Task: estimate the r2SCAN+SOC result for the (11-20) surface plane of ZrWC2 (space group P-6m2) (6.2 Å film).
Answer: density of states N(E) averaged over approximately E_F ± 0.2 eV 0.524 states/eV per atom

Task: estimate the HSE03 result for the (11-20) surface plane of BaAlSiH (space group P3m1) (10.8 Å film).
Answer: calculated smallest direct gap 1.059 eV

Q: What does SevenNet-0 (machine-learned potential) give for Sb2Sn2O7 (space group Fd-3m)?
A: The V/N is 13.6 Å3/atom.

Task: estimate the DFT (PBE) result for a film with its surfaces parallel to the (10-10) planes of FeSi (about 7 Å thick).
Answer: magnetization M 0.49 μB per atom